Formula & Space group & Theory & Shear modulus [GPa] & Young's modulus E [GPa] \\
\hline
Sc6S5 & No. 12 & r2SCAN & 52 & 133 \\